Computed values

| Formula | System | Theory | ⟨d(Hf-O)⟩ to the surface before the kick [angstrom] | ⟨d(Br-Hf)⟩ to the surface before the kick [angstrom] | Hf-Br bond distance internal to the group, pre-kick [angstrom] | net Bader (AIM) charge on the group in the pre-recoil state [e] | pre-kick Bader charge of the kicked Hf [e] | Average QTAIM charge of the Hf atoms directly bonded to it before the impulse [e] |
|---|---|---|---|---|---|---|---|---|
| reconstructed m-HfO2(001) (initially bare) with 0.9 per nm² of O→2 Br substitutions | recoil ejection of HfBr from the surface, collective kick of the HfBr unit (shared ligands in) along the surface normal, outward, 5 Hf–O and 2 Br–Hf bonds to the surface, Hf at −1.92 Å relative to the highest atom, 1.06 nm² cell, 0 K | r2SCAN | 2.08 | 3.17 | 2.81 | 1.89 | 2.54 | 2.51 |